compound & case & method & remark & E$_{vac}$ − E$_F$ [eV] \\
\hline
VTiO$_4$ & two-dimensional structure, under an in-plane biaxial strain of +1.6% & PBEsol & - & 6.19 \\
Hf$_2$Se$_3$Te & two-dimensional structure & PBEsol & - & 4.97 \\
TaSnTe4 & sheet & LDA & - & 5.14 \\
TaSe2 & sheet, on the lattice of TaS2 & PBEsol & - & 5.30 \\
CuO & sheet & LDA & - & 5.35 \\
ZrSnSSe$_3$ & two-dimensional structure & PBEsol & doubtful & 5.93 \\
MoTe$_2$ & two-dimensional structure, under an in-plane biaxial strain of -1.5% & PBEsol & - & 4.44 \\
CoBr2 & sheet, +2.4% uniaxial strain along a shortest lattice vector & optB88-vdW & - & 5.95 \\
ReMoS$_4$ & two-dimensional structure & PBEsol & - & 4.54 \\
CrNbSe4 & sheet, +2.4% biaxial strain in its plane & revPBE & doubtful & 5.61 \\
NbWS2Se2 & sheet, +0.75% biaxial strain in its plane & PBE & - & 5.61 \\
TaWS4 & sheet, +2.25% uniaxial strain in its plane, at right angles to a shortest lattice vector, other dimensions held & PBE & - & 5.84 \\
C & sheet & SCAN & doubtful & 4.23 \\
NiCoO$_4$ & two-dimensional structure, uniaxial Δa/a$_0$ = +2%, with a the shortest lattice vector & PBEsol & - & 7.61 \\
Ti$_2$Si$_2$S$_4$TeSe$_3$ & two-dimensional structure, in the Sn$_2$Si$_2$S$_4$TeSe$_3$ lattice & PBEsol & doubtful: a control may not isolate what it is meant to, or may not be quite as described & 5.46 \\
NbWSe4 & sheet & PBE+rVV10L & - & 5.37 \\
CuC$_2$N$_2$Se$_2$ & two-dimensional structure & AM05 & - & 5.44 \\
ZrTiSe4 & sheet & PBE & - & 5.33 \\
SnZrSe$_4$ & two-dimensional structure & PBEsol & - & 5.83 \\
SnSeTe & two-dimensional structure & PBEsol & doubtful & 5.29 \\
NbSe2 & sheet & PBEsol & - & 5.60 \\
V$_3$Se$_4$S$_2$ & two-dimensional structure & PBEsol & - & 5.13 \\
Mo2SeTe3 & sheet & LDA & doubtful & 4.65 \\
TiSTe & two-dimensional structure, uniaxial strain ε$_{yy}$ = +1.5%, y in-plane and ⊥ shortest lattice vector & revPBE & - & 5.01 \\
In2Sb2SeS2Te3 & sheet & PBE & - & 5.19 \\
GeSc$_2$Se$_2$Te$_2$ & two-dimensional structure, under an in-plane biaxial strain of +1% & rev-vdW-DF2 & doubtful & 5.27 \\
ReSSe & two-dimensional structure & PBEsol & - & 4.29 \\
TiSe$_2$ & two-dimensional structure & HSEsol & doubtful: this k-mesh is coarse for a metal & 5.22 \\
ReMoSe$_4$ & two-dimensional structure, uniaxial Δa/a$_0$ = +2.25%, with a the shortest lattice vector & rev-vdW-DF2 & - & 4.42 \\
Ga$_2$Se$_2$Te & two-dimensional structure & PBEsol & doubtful & 5.01 \\
Nb$_2$S$_3$Se & two-dimensional structure & PBEsol & doubtful & 6.00 \\
SnTa$_2$S$_6$ & two-dimensional structure & LDA & - & 5.77 \\